Calculated properties

MoF5 adsorbed on Mo(110) precovered with 10.7 H per nm², 1.12 nm² cell
functional: optB88-vdW//rev-vdW-DF2
remark: the same calculation in rev-vdW-DF2 missed its lab check on clean surfaces; an adsorbed state may be short-lived; it may split as it lands
shift in adsorption energy vs. the clean surface (positive if weaker): 0.85 eV

H2 adsorbed on Ru(0001) precovered with 2.0 CH2CHCHCH2 per nm², 1.02 nm² cell
functional: r2SCAN+rVV10//rev-vdW-DF2
remark: the same calculation in rev-vdW-DF2 missed its lab check on clean surfaces; an adsorbed state may be short-lived; it may split as it lands
shift in adsorption energy vs. the clean surface (positive if weaker): 0.16 eV